Calculated properties

formula  system  theory  remark  isotropic hyperfine parameter a(⁶⁹Ga) [MHz]  b(⁶⁹Ga) (axial hf term, A∥ = a + 2b) [MHz]
wurtzite GaN  Mn_Ga-As_N associate, charge +2, spin 1, about C3v symmetry, nucleus: Ga with 4 N at 1.94 to 1.98 Å, 4.75 Å from the atom with the most spin  r²SCAN on HSE06 geometries  the isotropic part lacks core polarization; in a test radical the isotropic part was over 25% off the all-electron value  1.89  0.35